DFT (PBE) gives HfIrSi$_{2}$ (Pmma, #51) a calculated density of 11.04 g/cm^3, a mean NN distance of 2.560 angstrom, a lattice constant a of 7.445 angstrom, a b-axis lattice constant of 3.607 angstrom, a c of 4.783 angstrom and a mean Ir-site bond distance (CN = 6) of 2.562 angstrom.